With SCAN, we obtain for HfCu2Zn in P4/mmm (remark: doubtful: it includes the strain energy of another functional's geometry) an energy of formation of -0.12 eV per atom.

Calculations on CaAs2O4 in I4/mmm with r2SCAN meta-GGA yield a volume of 13.0 Å³ per atom.

With PET-OMat-S (machine-learned potential), we obtain for Sr2CuFeO3Se in P4/nmm a lowest optical phonon at the zone centre (negative if imaginary) of 42.37 cm⁻¹.

With r2SCAN meta-GGA, we obtain for Ti5Al in Cmmm (+1.6% biaxial strain in the (001) plane) a longest distance from Ti to its first shell of neighbours of 2.954 Å and a strain normal to the (001) plane of -1.923 %.

With rev-vdW-DF2, we obtain for CdI2-type zirconium ditelluride (+0.8% axial strain in the [1-100] direction) a volume of 30.0 Å³ per atom.

With rigid-ion Morse (force field), we obtain for Mg2ZnO3 in P-3m1 a shear modulus (Hill average) of 104.6 GPa, a Young's modulus (Hill average) of 261.7 GPa, an elastic constant C11 of 317.6 GPa, an elastic constant C12 of 106.7 GPa, an elastic constant C13 of 101.2 GPa and an elastic constant C33 of 323.4 GPa.

Calculations on CrPt6Tl in P4/mmm with SevenNet-l3i5 (machine-learned potential) yield an elastic constant C44 of 59.08 GPa, a Poisson's ratio (Hill average) of 0.386, a longitudinal speed of sound in a polycrystal of 3.992 km/s, a transverse speed of sound in a polycrystal of 1.722 km/s and an elastic Debye temperature of 229.3 K.

Calculations on Co3NiCu2 in Amm2 with PBEsol+DMFT yield a largest lasting moment of a d shell in the paramagnet of 1.177 μB, a largest instantaneous moment of a d shell of 1.694 μB and a mass enhancement of the quasiparticles of 3.114.